First-principles data

## Pt<sub>2</sub>Br<sub>3</sub>F<sub>5</sub> in P2/c, monoclinic
HSE06 results
theoretical least direct gap: 2.35 eV
theoretical band gap with spin-orbit coupling: 2.32 eV

## FeAsO<sub>4</sub> in Pnma, orthorhombic
r2SCAN+U results
density: 4.33 g/cm³
energy above competing phases: 19 meV/atom
expt.: FeAsO4 (monoclinic, P21/c): density = 4.32 g/cm³ (single crystal, specific gravity)

## As2TeSe2 in C2/m
HSE06 results
theoretical least direct gap: 1.13 eV

## Zr<sub>2</sub>CuSi<sub>2</sub>PSe in P4/nmm, tetragonal
r²SCAN results
shear modulus: 69 GPa
Young's modulus: 164 GPa

## LiB in P63/mmc
r²SCAN results
theoretical band gap: 0.0 eV

## GdGe26Si26Sb in R3m
r²SCAN results
density: 4.10 g/cm³
energy above competing phases: 92 meV/atom
cohesive energy: 4.20 eV/atom

## La<sub>2</sub>Al<sub>3</sub>Si<sub>3</sub> in P3m1, trigonal
r²SCAN results
shear modulus: 53 GPa
Young's modulus: 129 GPa

## Pd<sub>2</sub>CuAl in I4/mmm, tetragonal, (100) face
r²SCAN results
work function: 4.6 eV

## Zn<sub>2</sub>InAsTe<sub>2</sub> in Imm2, orthorhombic
r2SCAN+rVV10 results
bulk modulus: 54 GPa

## Mg<sub>5</sub>InAl<sub>9</sub>Te<sub>20</sub> in I-4, tetragonal
HSE06 results
theoretical band gap: 2.7 eV

## CsRbNi<sub>9</sub>In<sub>11</sub> in R3m, rhombohedral
r2SCAN+rVV10 results
shear modulus: 29 GPa
Young's modulus: 71 GPa

## vacancy-ordered double perovskite Rb2ZrCl6 in Fm-3m
r2SCAN+rVV10 results
energy of formation: -2.3 eV per atom